Computed values

formula, system, theory, remark, ε∞ (mean)
P21/c monoclinic HfO2 with 6.25% La and 6.25% Y cation-site substitution and 3.12% compensating O-site vacancies, "σ = 0, single SQS configuration, Hf28La2Y2O62", r2SCAN+rVV10, not checked against measurements, 4.52
tetragonal P42/nmc phase of Hf0.5Zr0.5O2 with Sn on 6.25% of the cation sublattice and charge-uncompensated vacancies on 1.56% of the O sublattice, "σ = 0, single SQS configuration, Hf15Zr15Sn2O63", LDA, not checked against measurements, 5.47
"tetragonal (P42/nmc) ZrO2:Ta,N with Ta at a cation-site fraction of 12.5% and N at an anion-site fraction of 6.25%", "σ = 0, single SQS configuration, Zr28Ta4O60N4", HSE06, not checked against measurements, 4.94
"Pca2₁ ZrO2 with 6.25% Er on cation sites, compensated by vacancies on 1.56% of O sites", "σ = 0, single SQS configuration, Zr30Er2O63", PBEsol, not checked against measurements, 5.42